Computed values

Ag_Mo defect in a free-standing 2H-MoSe₂ monolayer by dielectric-dependent range-separated hybrid r²SCAN (remark: such values missed their lab check) → E(+/0) - E_VBM 0.54 eV, E_CBM - E(+/0) 1.90 eV, vacuum-aligned ε(+1/0) -5.45 eV, E(0/-) - E_VBM 1.57 eV, E_CBM - E(0/-) 0.86 eV, vacuum-aligned ε(0/-1) -4.41 eV
hafnia (HfO₂) in Pca2₁, No. 29, point defect In_Hf, net spin 0 μB at charge -1 and 1 μB at charge -2 by HSE06 (remark: one charge is never the lowest (negative U); from an extrapolated curve; such barriers missed their lab check, and real ones can be far lower) → classical electron trapping barrier from configuration-coordinate potential energy curves, defect charge -1 before capture 0.21 eV, ΔEb for e⁻ capture (Marcus), initial charge state -1 0.23 eV
ordered Mg₀.₇₅Cd₀.₂₅Te in P4̄3m, No. 215, point defect Sn_Cd, an ordered alloy by r²SCAN+rVV10 → unpaired-spin count for q = +2 0.0, unpaired-spin count for q = +1 1, unpaired-spin count for q = 0 0.0, m_loc(Sn), q = +1, PAW-sphere projection 0.14 μB
fluorinated (101̄0)-oriented wurtzite ZnO, fluorine areal density 11.9×10¹⁴ cm⁻², ligand transfer F* + TaCl5 → Cl* + TaFCl4, which hands Cl to a top Zn atom (originally bonded to 4 F and 1 O), 1.34 nm² cell by transition-state theory on ωB97M-V//r²SCAN+rVV10 (remark: r2SCAN+rVV10 missed its lab check on barriers; a higher saddle may lie on the way; a lower path may exist; the products lie above the transition state; the surface is metastable, as it has a lower form) → base-10 logarithm of the forward rate constant in s⁻¹ at 150 °C, with the adsorbed state as the initial state 9.4, base-10 logarithm of the forward rate constant in s⁻¹ at 250 °C, with the adsorbed state as the initial state 10.1, base-10 logarithm of the forward rate constant in s⁻¹ at 350 °C, with the adsorbed state as the initial state 10.5